Computed values

We ran r2SCAN on Na15Sn4 in I-43d and found that its ε1 at 633 nm is 0.83 and its ε2 at 633 nm is 16.

When Ta3Rh in P4/mmm is calculated with r2SCAN, the ε1 at 633 nm is -7.0 and the ε2 at 633 nm is 25.

When Ag5AuSe4 in C2/m is calculated with r2SCAN, the ε1 at 633 nm is 3.7 and the ε2 at 633 nm is 9.0.

We ran r2SCAN on Pt9CuSn2 in P4/mmm and found that its ε1 at 633 nm is -6.5 and its ε2 at 633 nm is 38.

When Y3Pt12Ga in P4/mmm is calculated with r2SCAN, the ε1 at 633 nm is 15 and the ε2 at 633 nm is 22.

When Co3NiAl4 in P4/mmm is calculated with r2SCAN, the ε1 at 633 nm is 0.00 and the ε2 at 633 nm is 14.

We ran r2SCAN on SrIrGa5 in P4/mmm and found that its ε1 at 633 nm is -11 and its ε2 at 633 nm is 20.

We ran r2SCAN on Cu6InAl6 in Immm and found that its ε1 at 633 nm is -16 and its ε2 at 633 nm is 28.